When the dissociation of gas-phase Sn(OH)⁻ into Sn and OH⁻ is calculated with ωB97M-V//ωB97X-D3(BJ) (remark: not checked against measurements; an atom's spin-orbit lowering may be too small), the dissociation energy (T = 0 K) is 2.80 eV. When the gas-phase unimolecular decomposition of the C2H5Cl cation to CH2ClCH2 + H⁺ (parent molecule: chloroethane) is calculated with ωB97M-V//ωB97X-D3(BJ) (remark: not checked against measurements), the dissociation energy (T = 0 K) is 6.93 eV.